DFT results

We ran r2SCAN on the oxygen vacancy with added hydrogen and fluorine near the interface between amorphous SiO2 and amorphous InGaZnO4 (model 2) (at a depth of 6.6 Å in amorphous InGaZnO4 from interface 1) (remark: one site in one model; shallow levels aren't counted) and found that its stable charge across the gap of amorphous InGaZnO4 is 2 e.